Simulation summary

Q: What does optPBE-vdW give for MnMgF$_6$ (Fm-3m, no. 225) (↑↑ spin arrangement)?
A: The net magnetic moment μ is 0.4 μB per atom.

Task: estimate the HSE06 result for InNiPd$_2$ (P4/mmm, no. 123).
Answer: D(E) averaged from about 0.2 eV below to about 0.2 eV above E$_F$ 0.475 states/eV per atom, degree of spin polarisation around E$_F$ -64.39 %, Hill shear modulus 56.27 GPa, modulus of elasticity (Hill average) 149.4 GPa, elastic stiffness constant C$_{11}$ 214.2 GPa and elastic stiffness constant C$_{12}$ 99.55 GPa

Task: estimate the optPBE-vdW result for ZrBaO$_3$ (I4/mcm, no. 140) (+2.25% shear deformation between [100] and [001]) (remark: doubtful: the result may have an error that comes from the set-up or the analysis).
Answer: effective mass of electrons 0.55 m₀

Task: estimate the SOGGA11-X result for PbBeMgGeAs$_4$ (C2, no. 5) (keeping the MgBeSnPbAs$_4$ lattice).
Answer: calculated band-gap energy 2.1 eV

Task: estimate the r2SCAN result for W$_3$VO$_8$ (Immm, no. 71) (uniaxial strain ε = -1.2% along [001]).
Answer: maximum first-shell W–neighbour separation r$_{max}$ 2.082 angstrom and average transverse strain 0.271 %

Task: estimate the HSE06 result for Sc$_2$Cu$_2$Se$_2$TeS (P1, no. 1) (keeping the Cu$_2$Al$_2$Se$_2$TeS lattice).
Answer: calculated band-gap energy 1.7 eV

Q: What does PBEsol+SOC give for Ni$_2$Fe$_2$Co$_3$Mn (P-4m2, no. 115) (remark: not the ground state)?
A: The net magnetic moment μ is 1.4 μB per atom.

Task: estimate the MS0 result for NiCu$_3$PdSc (R3m, no. 160) (under biaxial strain of +1.5% in the (0001) plane).
Answer: D(E) averaged from about 0.2 eV below to about 0.2 eV above E$_F$ 0.446 states/eV per atom

Task: estimate the r²SCAN+SOC result for Ag$_3$Mo$_4$ (Fmmm, no. 69).
Answer: D(E) averaged from about 0.2 eV below to about 0.2 eV above E$_F$ 0.729 states/eV per atom

Task: estimate the HSE06 result for Cs$_3$SbO$_4$ (Imm2, no. 44).
Answer: calculated band-gap energy 4.4 eV

Q: What does DD-PBE0 give for SnZr$_5$N$_8$ (F-43m, no. 216)?
A: The calculated band-gap energy is 1.8 eV.

Q: What does vdW-DF-C09 give for K2NiF4-type SnSr$_2$O$_4$ (I4/mmm, no. 139)?
A: The average volume per atom is 15 Å³ per atom.

Task: estimate the r²SCAN+D3(BJ)-ATM result for C$_{16}$H$_8$Br$_8$GaS$_4$Se$_8$ (C2/c, no. 15) (uniaxial strain ε = +0.5% along [001]).
Answer: D(E) averaged from about 0.4 eV below to about 0.4 eV above E$_F$ 0.069 states/eV per atom

Q: What does LDA give for Zn$_2$GdSiGe (P4/nmm, no. 129) (remark: doubtful: it includes the strain energy of another functional's geometry)?
A: The total-energy difference E − E(ordered P4/mmm) is 5.987 meV per atom.

Q: What does PBEsol give for Y4Co2Sn5 (C2/m)?
A: The average volume per atom is 22 Å³ per atom.

Task: estimate the HSE06 result for SnCuY$_3$Se$_7$ (P6$_3$, no. 173).
Answer: calculated band-gap energy 2.0 eV